Calculations on Pb2TlO2Br in P4/nmm with DD-r2SCANH with spin-orbit coupling yield an excess of the least direct gap over the band gap by DD-r2SCANH of 0.02 eV.
Calculations on As2O3 in I-43d with DD-r2SCANH with spin-orbit coupling yield an excess of the least direct gap over the band gap by DD-r2SCANH of 0.00 eV.
Calculations on lithium cesium tungstate (CsLiWO4) in C2221 with DD-r2SCANH with spin-orbit coupling yield an excess of the least direct gap over the band gap by DD-r2SCANH of 0.00 eV.
With DD-r2SCANH with spin-orbit coupling, we obtain for BeZnTe2 in I-42d an excess of the least direct gap over the band gap by DD-r2SCANH of 0.09 eV.
With DD-r2SCANH with spin-orbit coupling, we obtain for HfH2P2O6 in P21/c an excess of the least direct gap over the band gap by DD-r2SCANH of 0.07 eV.
Calculations on rubidium tribromoplumbate (RbPbBr3) in Pnma with DD-r2SCANH with spin-orbit coupling yield an excess of the least direct gap over the band gap by DD-r2SCANH of 0.00 eV.